calcium- and silicon-codoped wurtzite AlN, with 25% and 25% of cation sites occupied, respectively (zero external stress, random alloy modelled by one Al24Ca12Si12N48 SQS, no domain walls) was studied in r²SCAN (remark: not checked against measurements), where its elastic stiffness coefficient c11 (Voigt notation) equals 271 GPa, its elastic stiffness coefficient c12 (Voigt notation) equals 123 GPa, its elastic stiffness coefficient c13 (Voigt notation) equals 102 GPa, its elastic stiffness coefficient c33 (Voigt notation) equals 252 GPa and its elastic stiffness coefficient c44 (Voigt notation) equals 86 GPa. the gas-phase reaction SiH3(iBu) → SiH2 + isobutane was studied in transition-state theory on ωB97M-V//PBE0-D3(BJ) (remark: not checked against measurements), where its log10[k∞(200 °C)/s⁻¹] equals -19.1, its log10[k∞(300 °C)/s⁻¹] equals -13.4 and its log10[k∞(400 °C)/s⁻¹] equals -9.4. Within rev-vdW-DF2//r2SCAN+rVV10, the reaction Hf* + 4 F* + 2 CH3COOH(g) → Hf vacancy + HfF2(CH3COO)2(g) + 2 HF(g) at a top Hf atom (originally bonded to already come out onto the surface, 6.3 Å from its site, and has 6 F) on surface-fluorinated monoclinic HfO2(-111) (F coverage: 18.3 atoms/nm²) (reconstructed surface, 1.31 nm² cell) (remark: r2SCAN+rVV10 missed its lab check on which materials etch; the surface has many rebuilt forms, and lower ones may exist; the surface is metastable, as it has a lower form) is found to have an overall ΔE per removed atom of 2.47 eV. Within DD-RSH-CAM, interstitial Fe (Fe_i) in 3C-silicon carbide (space group No. 216) (remark: a lower state may be missing; a charge may not be stable; this method missed its lab check on levels) is found to have an emission FWHM at room temperature for hole capture in charge state +1 of 0.48 eV. An O atom (bonded to 1 In and 3 Zn at 1.94 to 2.37 Å) in amorphous mixed oxide of indium, gallium and zinc in the atomic proportions 1:2:1 (defect-free, melt-quenched sample 2) was studied in r²SCAN (remark: such values missed their lab check; a learned potential made the glass), where its oxygen-17 quadrupolar coupling C_Q equals -2.97 MHz and its electric field gradient asymmetry parameter equals 0.41. Within r2SCAN + T-matrix and Boltzmann transport, Al-site W (W_Al) in sapphire (alumina) (neutral charge state, spin moment 3 μB, orientationally averaged) (remark: this method missed its lab check; leaves out scattering by the defect's spin or reorientation; may not be converged in the phonon mesh) is found to have a critical defect concentration for a 10% drop in κL at room temperature of 1.3e+19 cm⁻³ and a critical defect concentration for a 50% drop in κL at room temperature of 2.4e+20 cm⁻³. Within optB88-vdW//r2SCAN+rVV10, SiH2Cl2 adsorbed on Ge(100)-2×1:H, with a single H on every dimer atom (simulation cell cross-section 1.28 nm²) (remark: not checked against measurements) is found to have an adsorption energy for molecular (undissociated) adsorption, negative if favorable of -0.37 eV. Within RPBE//r2SCAN+rVV10, the etch step HCl(g) → Cl (on 1 Ti) + H (on 1 O) (HCl splitting its H-Cl bond, starting over Ti and O) on bare anatase TiO2(101) (1.16 nm² cell) (remark: not checked against measurements) is found to have a binding energy of the reactant on the surface before reaction (negative if bound) of -0.02 eV and a ΔE_rxn (separated reactants → product) of -0.41 eV. A C atom (bonded to H and 2 C; one of 3 alike) of intact adsorbed pyridine on dried a-SiO2 slab with a free OH coverage of 1.4 nm⁻² and strained Si exposed at the surface (surface coverage 0.69 nm⁻²) was studied in r2SCAN+rVV10 (remark: one small patch, and a learned potential made the glass; the surface is metastable, as it has a lower form), where its length of the C–H bond equals 1.08 Å, its smallest bond length d(C–C) equals 1.38 Å, its maximum bond distance r_max(C–C) equals 1.39 Å and its height h above the top non-H atom of the adsorbate-free slab equals 2.0 Å. The reaction Hf(NMe2)4 → Hf(NMe2)3* + NMe2* (Hf(NMe2)4 = tetrakis(dimethylamido)hafnium) at a full inhibitor layer of 3-hexyne (bound by hexyne → C6H9* + ½ H2; 2.7 per nm²), less one molecule per cell, on pristine Cu(111) (cell footprint 1.48 nm², gas pressure set to 10 Pa) was studied in transition-state theory on optB88-vdW//r2SCAN+rVV10 (remark: not checked against measurements; an unconfirmed saddle; the inhibitors move aside, over an unknown barrier; the product can fall back, so it assumes a further step that takes 1 s; with estimated vibrations), where its common logarithm of the net per-site reaction rate in s⁻¹ at 150 °C, competition from other reactions ignored equals -24.1, its common logarithm of the net per-site reaction rate in s⁻¹ at 250 °C, competition from other reactions ignored equals -23.0 and its common logarithm of the net per-site reaction rate in s⁻¹ at 350 °C, competition from other reactions ignored equals -22.3. An In atom (bonded to 5 O; 3.75 Å from the defect) at interstitial H (charge -1; as H on metal; nearest metals Zn at 1.6 Å, Ga at 1.8 Å, In at 3.0 Å, In at 3.2 Å and Zn at 3.3 Å) in amorphous In-Ga-Zn oxide (In:Ga:Zn = 2:1:1) was studied in r²SCAN (remark: such values missed their lab check, which had only other elements; a learned potential made the glass; usually not the lowest form at this charge), where its ¹¹⁵In quadrupolar coupling constant C_Q equals -215 MHz and its electric field gradient asymmetry parameter equals 0.75. Within rev-vdW-DF2, the reaction CHCHC(O)CCHC* + O* → CCHC(O)CCHC* + OH* on Mo(110) is found to have a stretched C-H bond length in the TS geometry (bond breaking) of 1.59 Å, a H···O distance in the TS geometry (bond making) of 1.23 Å, an abs(ν_imag) at the TS, rigid slab of 1524 cm-1, a Bader charge on the adsorbate in the transition state (net) of -3.82 e and a ZPE correction to Ea,fwd of -0.14 eV. Within r2SCAN+rVV10, the reaction Y* + 3 F* + CH3OH(g) → Y vacancy + YF2(OCH3)(g) + HF(g) at a top Y atom (originally bonded to 8 F) on (010)-oriented YF3 surface (1.66 nm^2 surface supercell) (remark: this method missed its lab check on which materials etch) is found to have an overall ΔE per removed atom of 7.13 eV. the HfFCl2 + F channel of gas-phase HfF2Cl2 dissociation was studied in PBE0-D3(BJ)//ωB97X-D3(BJ) (remark: not checked against measurements), where its BDE at 0 K equals 6.73 eV. Within r²SCAN, MoSi2 (space group I4/mmm) (C11b structure, in biaxial tension in (110), equal strains in the plane, free along its normal) (remark: past the first instability in r2SCAN) is found to have a normal stress σ along the in-plane [001] direction at the highest point of the stress-strain curve (σ > 0 in tension) of 35.6 GPa, an in-plane normal stress perpendicular to [001] at maximum stress (tension positive) of 33.6 GPa, a shortest interatomic distance d(Mo–Si) at the highest stress for pairs that were neighbours before straining of 2.58 Å, a largest separation of initially neighbouring molybdenum and silicon atoms at the highest stress reached of 3.06 Å, a shortest interatomic distance d(Si–Si) at the highest stress for pairs that were neighbours before straining of 2.73 Å and a longest Si–Si bond length at peak stress (bonds as defined in the unstrained crystal) of 3.07 Å. A surface Ir atom (bonded to 9 Ir, and to Ta of the adsorbate; level with the adsorbate-free surface's top heavy atom) beside intact adsorbed TaCl5 on bare Ir(111) surface (surface coverage 0.98 nm⁻²) was studied in RPBE ΔSCF on r2SCAN+rVV10 geometries (remark: its lab check passed, but had no case like this), where its Ir 4f7/2 core-electron binding energy (CEBE) from EF on a scale anchored to one measured line equals 60.47 eV and its Ir 4f7/2 relative binding energy (substrate line set to zero) equals -0.34 eV. Within r²SCAN, ruthenium (space group No. 225) is found to have an a of 3.785 Å. amorphous Si3N4 (over 5 cells of 112 atoms) was studied in r2SCAN+rVV10 (remark: a learned potential made the glass), where its density equals 3.08 g/cm³. Co substituting for Si at the coincidence interface of B20 CoSi(001) with Ru(0001) (a single antisite atom per 0.96 nm², 5:15 in-plane cell ratio, misoriented by 11.6°, Ru strained 2.5%/-1.4%) was studied in r²SCAN (remark: not checked against measurements; an idealized interface, with no sites tried inside the Ru; the host has moments that may be an artifact; the interface was relaxed in a higher electronic state), where its ΔE_seg for the lowest-energy segregation site, bulk CoSi substitutional reference (negative = attractive) equals -0.73 eV. Within rev-vdW-DF2, the reaction Al(C2H5)Cl* → Al(C2H5)* + Cl* on Al/Sc-terminated Al3Sc(111) (remark: this method missed its lab check) is found to have an intrinsic activation energy of the surface step, from the adsorbed reactant of 0.21 eV. The etch step Br2(g) → Br (on 1 Mg) + Br (on 1 O) (Br2 breaking its Br-Br bond) on bare MgO(100) (1.41 nm² cell) was studied in r2SCAN+rVV10 (remark: charges from the smooth valence density), where its q_Bader(TS) summed over the atoms from the gas equals -0.67 e. Trichloro(cyclopentadienyl)hafnium adsorbed on a full inhibitor layer of aniline (bound by aniline → C6H6N* + ½ H2; 2.0 per nm²) on pristine W(110) (cell footprint 1.48 nm², gas pressure set to 10 Pa) was studied in transition-state theory on rev-vdW-DF2//r2SCAN+rVV10 (remark: not checked against measurements; the adsorbed precursor has a lower state, perhaps behind a barrier; with estimated vibrations), where its log₁₀ of the equilibrium fractional surface coverage of the undissociated molecule at 250 °C, reactions excluded equals -7.3. Within r2SCAN+rVV10, the reaction O-H* + MoOF4 → O-MoF4(OH)* on amorphous Ta2O5 with 4.7 OH/nm² (simulation cell cross-section 1.27 nm²) (remark: this method missed its lab check on barriers; a lower path may exist; a proton moves first, over the path's highest saddle; one patch of a glass that a learned potential made; other bonds change too; the slab has a lower form) is found to have a transition-state energy (relative to the separated reactants, after a proton's move) of -1.41 eV. the aqueous equilibrium [Ga(H2O)6]³⁺ + NH2OH ⇌ [Ga(NH2OH)(H2O)5]³⁺ + H2O (ligand, in any protonation state: hydroxylamine) was studied in LC-ωPBE-D3(BJ)/SMD//B3LYP-D4 with no outer waters (remark: the same calculation in ωB97M-V/SMD missed its lab check; the method's mean absolute error on like measurements is 8.8 log units), where its log10 of the stability constant at 25 °C equals 6.3. An O atom (of a hydroxyl; neighbours In at 2.23 Å (which has 5 O), In at 2.31 Å (6 O), In at 2.34 Å (3 O); H at 0.977 Å; 0.98 Å from the defect) at interstitial H (charge -1; as a hydroxyl; nearest metals In at 2.5 Å, In at 2.5 Å, In at 2.6 Å, Zn at 2.9 Å and Ga at 3.1 Å) in amorphous form of InGaZnO4 was studied in r2SCAN ΔSCF (remark: a learned potential made the glass; metals trap two of the electrons, and in HSE06 such forms are almost never as stable as charge +1; includes a lasting rearrangement of the glass; without the cell's charged background, about 0.2 eV higher per unit of positive charge), where its O 1s XPS binding energy shift vs. the mean over O atoms in the defect-free film equals 1.90 eV. Within r2SCAN+rVV10, the etch step SF6(g) → 3 F (each on 2 Ag) + SF3 (near the surface, with no covalent bond to it), where the SF3 is held as a cation (SF6 breaking its S-F bond) on pristine Ag(111) surface (1.15 nm^2 surface supercell) (remark: a structure isn't fully relaxed) is found to have a ZPE correction to Ea (from the adsorbed state) of -0.17 eV and a ZPE correction to the transition-state energy (vs. separated reactants) of -0.17 eV. Within rev-vdW-DF2, the surface dissociation step SiHCl2* + * → SiCl2* + H* on Co/Si-terminated CoSi2(110) is found to have a stretched Si-H bond length in the TS geometry (bond breaking) of 2.21 Å, an abs(ν_imag) at the TS, rigid slab of 444 cm-1, a Bader charge on the adsorbate in the transition state (net) of -0.11 e and a ZPE correction to Ea,fwd of -0.06 eV. La2Ni5C3 (space group No. 127) (r2SCAN-relaxed structure) was studied in r²SCAN, where its areal ballistic conductance for transport normal to the (001) plane equals 0.0953 ×10¹⁵ S/m², its areal ballistic conductance for transport normal to the (100) plane equals 0.0963 ×10¹⁵ S/m², its areal ballistic conductance for transport normal to the (110) plane equals 0.0899 ×10¹⁵ S/m², its areal ballistic conductance for transport normal to the (101) plane equals 0.0982 ×10¹⁵ S/m² and its areal ballistic conductance for transport normal to the (111) plane equals 0.0984 ×10¹⁵ S/m². o-Hf0.5Zr0.5O2 (Pca2₁, polar) ((011) epitaxial film, 0% biaxial strain, alloy modeled by one Hf16Zr16O64 SQS) was studied in LDA (remark: not checked against measurements), where its εr^S (static, mean) equals 22.8, its out-of-plane static dielectric constant at fixed strain equals 24.1, its average high-frequency dielectric constant ε∞ equals 5.33, its static relative permittivity εr along the long axis a at constant strain equals 20.1, its ε22(0), electronic plus ionic, at fixed strain equals 25.1 and its εc at fixed strain (static, polar axis) equals 23.0. Within r2SCAN+rVV10//rev-vdW-DF2, the reaction Si3H8* → SiH3SiH2SiH2* + H* on Si-terminated IrSi(011) (axes b < a < c) (remark: not checked against measurements; an adsorbate has partly split) is found to have a ΔE of reaction with adsorbates at infinite separation of -2.53 eV. Interstitial Si (Si_i) in indium antimonide (under the most favourable growth conditions for the dopant, Δμ_Si = 0 eV relative to the elemental phase) was studied in r2SCAN+rVV10 with HSE06 band edges (remark: an unsure finite-size correction; a lower state may be missing; not checked against measurements), where its defect formation energy of the +2 charge state for EF at the valence band edge equals 1.91 eV and its midgap formation energy equals 2.27 eV. Interstitial H (H_i) in trigonal tellurium (space group No. 152) was studied in r2SCAN+rVV10, where its d_min(H–Te), q = +1 equals 1.74 Å and its d_min(H–Te), q = -1 equals 1.89 Å.